First-principles data

Crystal & Symmetry & Case & Theory & Remark & Result \\
\hline
fcc Cu & - & point defect Sc_Cu & PBEsol & this method missed its lab check & change in defect formation energy at -1.5% volumetric strain under hydrostatic deformation 140 meV; change in defect formation energy at +1.5% volumetric strain under hydrostatic deformation -136 meV; change in defect formation energy at -2% biaxial strain in the (111) plane 232 meV; change in defect formation energy at +2% biaxial strain in the (111) plane -236 meV; change in defect formation energy at -1% strain under uniaxial stress along [100] 14 meV; change in defect formation energy at +1% strain under uniaxial stress along [100] -18 meV \\
diamond-cubic Ge & Fd-3m & interstitial Ti, in its lowest form at each charge & HSE06 & - & change in defect formation energy at -1.5% volumetric strain under hydrostatic deformation, charge state +1, Fermi level at the VBM 89 meV; change in defect formation energy at +1.5% volumetric strain under hydrostatic deformation, charge state +1, Fermi level at the VBM -85 meV; change in defect formation energy at -2% biaxial strain in the (001) plane, most favorable orientation, charge state +1, Fermi level at the VBM 259 meV; change in defect formation energy at +2% biaxial strain in the (001) plane, most favorable orientation, charge state +1, Fermi level at the VBM 32 meV; E_form(ε = -1%) − E_form(ε = 0), uniaxial σ ∥ [110], q = +1, E_F = E_V, lowest-energy orientation 104 meV; E_form(ε = +1%) − E_form(ε = 0), uniaxial σ ∥ [110], q = +1, E_F = E_V, lowest-energy orientation 6 meV \\
ZrSiO4 & I41/amd & vacancy of Si, in its lowest form at each charge & HSE06 & the same atoms are lower as another defect; a doubtful state; the supercell may bias an open shell's anisotropy; not checked against measurements & change in defect formation energy at -1.5% volumetric strain under hydrostatic deformation, charge state 0 91 meV; change in defect formation energy at +1.5% volumetric strain under hydrostatic deformation, charge state 0 -119 meV; E_form(ε_biax = -2%) − E_form(ε_biax = 0), (001) plane, q = 0 164 meV; E_form(ε_biax = +2%) − E_form(ε_biax = 0), (001) plane, q = 0 -292 meV; change in defect formation energy at -1% strain under uniaxial stress along [100] for charge state 0, most favorable orientation 35 meV; change in defect formation energy at +1% strain under uniaxial stress along [100] for charge state 0, most favorable orientation -74 meV \\
wurtzite GaN & P63mc & interstitial Ir, in its lowest form at each charge & HSE06 & not checked against measurements & change in defect formation energy at -1.5% volumetric strain under hydrostatic deformation, charge state +1, Fermi level at the VBM 418 meV; change in defect formation energy at +1.5% volumetric strain under hydrostatic deformation, charge state +1, Fermi level at the VBM -403 meV; formation energy at -2% (001) biaxial strain relative to the unstrained crystal, charge state +1, Fermi level at the valence band maximum 765 meV; formation energy at +2% (001) biaxial strain relative to the unstrained crystal, charge state +1, Fermi level at the valence band maximum -596 meV; E_form(ε = -1%) − E_form(ε = 0), uniaxial σ ∥ [100], q = +1, E_F = E_V, lowest-energy orientation 162 meV; E_form(ε = +1%) − E_form(ε = 0), uniaxial σ ∥ [100], q = +1, E_F = E_V, lowest-energy orientation -94 meV \\
m-HfO2 & - & point defect C_O, in its lowest form at each charge & HSE06 & not checked against measurements & change in defect formation energy at -1.5% volumetric strain under hydrostatic deformation, charge state -2, Fermi level at the VBM 180 meV; change in defect formation energy at +1.5% volumetric strain under hydrostatic deformation, charge state -2, Fermi level at the VBM -136 meV; formation energy at -2% (001) biaxial strain relative to the unstrained crystal, charge state -2, Fermi level at the valence band maximum 387 meV; formation energy at +2% (001) biaxial strain relative to the unstrained crystal, charge state -2, Fermi level at the valence band maximum -280 meV; formation energy relative to the unstrained crystal at -1% strain under [100] uniaxial stress, charge -2, Fermi energy at the valence band edge 133 meV; formation energy relative to the unstrained crystal at +1% strain under [100] uniaxial stress, charge -2, Fermi energy at the valence band edge -126 meV \\
wurtzite AlN & - & point defect Pd_Al, in its lowest form at each charge & HSE06 & not checked against measurements & change in defect formation energy at -1.5% volumetric strain under hydrostatic deformation, charge state 0 140 meV; change in defect formation energy at +1.5% volumetric strain under hydrostatic deformation, charge state 0 -136 meV; E_form(ε_biax = -2%) − E_form(ε_biax = 0), (001) plane, q = 0 230 meV; E_form(ε_biax = +2%) − E_form(ε_biax = 0), (001) plane, q = 0 -251 meV; change in defect formation energy at -1% strain under uniaxial stress along [100] for charge state 0, most favorable orientation 41 meV; change in defect formation energy at +1% strain under uniaxial stress along [100] for charge state 0, most favorable orientation -45 meV \\
diamond cubic Si & - & point defect Bi_Si, in its lowest form at each charge & HSE06 & - & change in defect formation energy at -1.5% volumetric strain under hydrostatic deformation, charge state 0 123 meV; change in defect formation energy at +1.5% volumetric strain under hydrostatic deformation, charge state 0 -120 meV \\
monoclinic Ga2O3 & - & point defect Be_Ga, in its lowest form at each charge & HSE06 & the supercell may bias an open shell's anisotropy; not checked against measurements & change in defect formation energy at -1.5% volumetric strain under hydrostatic deformation, charge state 0 -112 meV; change in defect formation energy at +1.5% volumetric strain under hydrostatic deformation, charge state 0 102 meV; E_form(ε_biax = -2%) − E_form(ε_biax = 0), (001) plane, q = 0 -286 meV; E_form(ε_biax = +2%) − E_form(ε_biax = 0), (001) plane, q = 0 259 meV; change in defect formation energy at -1% strain under uniaxial stress along [100], charge state 0 -27 meV; change in defect formation energy at +1% strain under uniaxial stress along [100], charge state 0 26 meV \\
face-centered cubic Ir & - & point defect Cr_Ir & PBEsol & this method missed its lab check & change in defect formation energy at -1.5% volumetric strain under hydrostatic deformation -98 meV; change in defect formation energy at -2% biaxial strain in the (111) plane -216 meV; change in defect formation energy at -1% strain under uniaxial stress along [100] -29 meV; change in defect formation energy at +1% strain under uniaxial stress along [100] 25 meV \\
zincblende ZnSe & - & point defect H_i, in its lowest form at each charge & HSE06 & not checked against measurements & change in defect formation energy at -1.5% volumetric strain under hydrostatic deformation, charge state +1, Fermi level at the VBM 94 meV; change in defect formation energy at +1.5% volumetric strain under hydrostatic deformation, charge state +1, Fermi level at the VBM -92 meV; change in defect formation energy at +2% biaxial strain in the (001) plane, most favorable orientation, charge state +1, Fermi level at the VBM -19 meV; E_form(ε = -1%) − E_form(ε = 0), uniaxial σ ∥ [110], q = +1, E_F = E_V, lowest-energy orientation 62 meV; E_form(ε = +1%) − E_form(ε = 0), uniaxial σ ∥ [110], q = +1, E_F = E_V, lowest-energy orientation -13 meV \\
hexagonal La2O3 & P-3m1 & V_La–Ge_La complex, in its lowest form at each charge & HSE06 & not checked against measurements & change in defect formation energy at -1.5% volumetric strain under hydrostatic deformation, charge state -2, Fermi level at the VBM -22 meV; change in defect formation energy at +1.5% volumetric strain under hydrostatic deformation, charge state -2, Fermi level at the VBM -17 meV; formation energy at -2% (001) biaxial strain relative to the unstrained crystal, charge state -2, Fermi level at the valence band maximum -541 meV; formation energy at +2% (001) biaxial strain relative to the unstrained crystal, charge state -2, Fermi level at the valence band maximum 6 meV; E_form(ε = -1%) − E_form(ε = 0), uniaxial σ ∥ [100], q = -2, E_F = E_V, lowest-energy orientation -104 meV; E_form(ε = +1%) − E_form(ε = 0), uniaxial σ ∥ [100], q = -2, E_F = E_V, lowest-energy orientation -30 meV \\
cubic BN & - & vanadium-on-boron substitution, in its lowest form at each charge & HSE06 & not checked against measurements & change in defect formation energy at -1.5% volumetric strain under hydrostatic deformation, charge state -1, Fermi level at the VBM 468 meV; change in defect formation energy at +1.5% volumetric strain under hydrostatic deformation, charge state -1, Fermi level at the VBM -458 meV; change in defect formation energy at -2% biaxial strain in the (001) plane, most favorable orientation, charge state -1, Fermi level at the VBM 816 meV; change in defect formation energy at +2% biaxial strain in the (001) plane, most favorable orientation, charge state -1, Fermi level at the VBM -1199 meV; E_form(ε = -1%) − E_form(ε = 0), uniaxial σ ∥ [110], q = -1, E_F = E_V, lowest-energy orientation 151 meV \\
α-quartz GeO2 & P3121 & point defect V_Ge, in its lowest form at each charge & HSE06 & depends on the cell's size; not checked against measurements & change in defect formation energy at -1.5% volumetric strain under hydrostatic deformation, charge state -2, Fermi level at the VBM -119 meV; change in defect formation energy at +1.5% volumetric strain under hydrostatic deformation, charge state -2, Fermi level at the VBM 114 meV; formation energy at -2% (001) biaxial strain relative to the unstrained crystal, charge state -2, Fermi level at the valence band maximum -383 meV; formation energy at +2% (001) biaxial strain relative to the unstrained crystal, charge state -2, Fermi level at the valence band maximum 305 meV; E_form(ε = -1%) − E_form(ε = 0), uniaxial σ ∥ [100], q = -2, E_F = E_V, lowest-energy orientation -171 meV; E_form(ε = +1%) − E_form(ε = 0), uniaxial σ ∥ [100], q = -2, E_F = E_V, lowest-energy orientation -80 meV \\
cubic Y2O3 & Ia-3 & point defect V_O, in its lowest form at each charge & HSE06 & not checked against measurements & change in defect formation energy at -1.5% volumetric strain under hydrostatic deformation, charge state 0 18 meV; change in defect formation energy at +1.5% volumetric strain under hydrostatic deformation, charge state 0 -23 meV; change in defect formation energy at -2% biaxial strain in the (001) plane, most favorable orientation, charge state 0 -2 meV; change in defect formation energy at +2% biaxial strain in the (001) plane, most favorable orientation, charge state 0 -61 meV; change in defect formation energy at -1% strain under uniaxial stress along [110] for charge state 0, most favorable orientation -4 meV; change in defect formation energy at +1% strain under uniaxial stress along [110] for charge state 0, most favorable orientation -16 meV \\
theta-Al2O3 & C2/m & point defect Si_Al, in its lowest form at each charge & HSE06 & not checked against measurements & change in defect formation energy at -1.5% volumetric strain under hydrostatic deformation, charge state -1, Fermi level at the VBM 75 meV; change in defect formation energy at +1.5% volumetric strain under hydrostatic deformation, charge state -1, Fermi level at the VBM -76 meV; formation energy at -2% (001) biaxial strain relative to the unstrained crystal, charge state -1, Fermi level at the valence band maximum 4 meV; formation energy at +2% (001) biaxial strain relative to the unstrained crystal, charge state -1, Fermi level at the valence band maximum -30 meV; formation energy relative to the unstrained crystal at -1% strain under [100] uniaxial stress, charge -1, Fermi energy at the valence band edge 61 meV; formation energy relative to the unstrained crystal at +1% strain under [100] uniaxial stress, charge -1, Fermi energy at the valence band edge -62 meV \\
monoclinic ZrO2 & P21/c & Ge on Zr's site, in its lowest form at each charge & HSE06 & not checked against measurements & change in defect formation energy at -1.5% volumetric strain under hydrostatic deformation, charge state 0 -69 meV; change in defect formation energy at +1.5% volumetric strain under hydrostatic deformation, charge state 0 56 meV; E_form(ε_biax = -2%) − E_form(ε_biax = 0), (001) plane, q = 0 -434 meV; E_form(ε_biax = +2%) − E_form(ε_biax = 0), (001) plane, q = 0 273 meV; change in defect formation energy at -1% strain under uniaxial stress along [100], charge state 0 -31 meV; change in defect formation energy at +1% strain under uniaxial stress along [100], charge state 0 34 meV \\
rutile SnO2 & P42/mnm & Mg on Sn's site, in its lowest form at each charge & HSE06 & the supercell may bias an open shell's anisotropy; not checked against measurements & change in defect formation energy at -1.5% volumetric strain under hydrostatic deformation, charge state 0 42 meV; change in defect formation energy at +1.5% volumetric strain under hydrostatic deformation, charge state 0 -52 meV; E_form(ε_biax = -2%) − E_form(ε_biax = 0), (001) plane, q = 0 117 meV; E_form(ε_biax = +2%) − E_form(ε_biax = 0), (001) plane, q = 0 -151 meV; change in defect formation energy at -1% strain under uniaxial stress along [100], charge state 0 11 meV; change in defect formation energy at +1% strain under uniaxial stress along [100], charge state 0 -15 meV \\
Cu2O & Pn-3m & H_i–N_O complex, in its lowest form at each charge & HSE06 & not checked against measurements & change in defect formation energy at -1.5% volumetric strain under hydrostatic deformation, charge state 0 16 meV; change in defect formation energy at +1.5% volumetric strain under hydrostatic deformation, charge state 0 -19 meV; change in defect formation energy at -2% biaxial strain in the (001) plane, most favorable orientation, charge state 0 -14 meV; change in defect formation energy at +2% biaxial strain in the (001) plane, most favorable orientation, charge state 0 -50 meV; change in defect formation energy at -1% strain under uniaxial stress along [110] for charge state 0, most favorable orientation -13 meV; change in defect formation energy at +1% strain under uniaxial stress along [110] for charge state 0, most favorable orientation -22 meV \\
rocksalt MgO & - & H_i–B_Mg complex, in its lowest form at each charge & HSE06 & not checked against measurements & change in defect formation energy at -1.5% volumetric strain under hydrostatic deformation, charge state 0 69 meV; change in defect formation energy at +1.5% volumetric strain under hydrostatic deformation, charge state 0 -72 meV; change in defect formation energy at -2% biaxial strain in the (001) plane, most favorable orientation, charge state 0 104 meV; change in defect formation energy at +2% biaxial strain in the (001) plane, most favorable orientation, charge state 0 -150 meV; change in defect formation energy at -1% strain under uniaxial stress along [110] for charge state 0, most favorable orientation -10 meV; change in defect formation energy at +1% strain under uniaxial stress along [110] for charge state 0, most favorable orientation -68 meV \\
HfZrO4 & Pc & Ag on Hf's site, an ordered alloy, in its lowest form at each charge & HSE06 & not checked against measurements & change in defect formation energy at -1.5% volumetric strain under hydrostatic deformation, charge state -3, Fermi level at the VBM 266 meV; change in defect formation energy at +1.5% volumetric strain under hydrostatic deformation, charge state -3, Fermi level at the VBM -259 meV; formation energy at -2% (001) biaxial strain relative to the unstrained crystal, charge state -3, Fermi level at the valence band maximum 292 meV; formation energy at +2% (001) biaxial strain relative to the unstrained crystal, charge state -3, Fermi level at the valence band maximum -399 meV; formation energy relative to the unstrained crystal at -1% strain under [100] uniaxial stress, charge -3, Fermi energy at the valence band edge 0 meV; formation energy relative to the unstrained crystal at +1% strain under [100] uniaxial stress, charge -3, Fermi energy at the valence band edge -12 meV \\
B4 ZnO & - & point defect In_Zn, in its lowest form at each charge & HSE06 & not checked against measurements & change in defect formation energy at -1.5% volumetric strain under hydrostatic deformation, charge state +1, Fermi level at the VBM 117 meV; change in defect formation energy at +1.5% volumetric strain under hydrostatic deformation, charge state +1, Fermi level at the VBM -112 meV; formation energy at -2% (001) biaxial strain relative to the unstrained crystal, charge state +1, Fermi level at the valence band maximum 210 meV; formation energy at +2% (001) biaxial strain relative to the unstrained crystal, charge state +1, Fermi level at the valence band maximum -222 meV; formation energy relative to the unstrained crystal at -1% strain under [100] uniaxial stress, charge +1, Fermi energy at the valence band edge 47 meV; formation energy relative to the unstrained crystal at +1% strain under [100] uniaxial stress, charge +1, Fermi energy at the valence band edge -15 meV \\
fcc Ni & - & point defect Si_Ni & RPBE & this method missed its lab check & change in defect formation energy at -1.5% volumetric strain under hydrostatic deformation -13 meV; change in defect formation energy at +1.5% volumetric strain under hydrostatic deformation 13 meV; change in defect formation energy at -2% biaxial strain in the (111) plane -32 meV; change in defect formation energy at +2% biaxial strain in the (111) plane 19 meV; change in defect formation energy at -1% strain under uniaxial stress along [100] -3 meV; change in defect formation energy at +1% strain under uniaxial stress along [100] 2 meV \\
4H-SiC & - & point defect P_Si, in its lowest form at each charge & HSE06 & not checked against measurements & change in defect formation energy at -1.5% volumetric strain under hydrostatic deformation, charge state +1, Fermi level at the VBM -58 meV; change in defect formation energy at +1.5% volumetric strain under hydrostatic deformation, charge state +1, Fermi level at the VBM 57 meV; formation energy at -2% (001) biaxial strain relative to the unstrained crystal, charge state +1, Fermi level at the valence band maximum -59 meV; formation energy at +2% (001) biaxial strain relative to the unstrained crystal, charge state +1, Fermi level at the valence band maximum 222 meV; formation energy relative to the unstrained crystal at -1% strain under [100] uniaxial stress, charge +1, Fermi energy at the valence band edge 41 meV; formation energy relative to the unstrained crystal at +1% strain under [100] uniaxial stress, charge +1, Fermi energy at the valence band edge 63 meV \\
InGaZnO4 & P2/m & O_i–W_In complex, with its cations ordered, in its lowest form at each charge & HSE06 & not checked against measurements & change in defect formation energy at -1.5% volumetric strain under hydrostatic deformation, charge state +3, Fermi level at the VBM 259 meV; change in defect formation energy at +1.5% volumetric strain under hydrostatic deformation, charge state +3, Fermi level at the VBM -264 meV; formation energy at -2% (001) biaxial strain relative to the unstrained crystal, charge state +3, Fermi level at the valence band maximum -477 meV; formation energy at +2% (001) biaxial strain relative to the unstrained crystal, charge state +3, Fermi level at the valence band maximum 437 meV; formation energy relative to the unstrained crystal at -1% strain under [100] uniaxial stress, charge +3, Fermi energy at the valence band edge -2 meV; formation energy relative to the unstrained crystal at +1% strain under [100] uniaxial stress, charge +3, Fermi energy at the valence band edge 3 meV \\